GeSi5C5Sn (P3m1), +0.8% equibiaxial strain in (0001) by r²SCAN -> lattice constant a 3.269 Å, lattice constant c 16.56 Å, density 4.245 g/cm³, mean distance to the nearest neighbour 1.945 Å, shortest distance from C to its first shell of neighbours 1.835 Å, longest distance from C to its first shell of neighbours 2.199 Å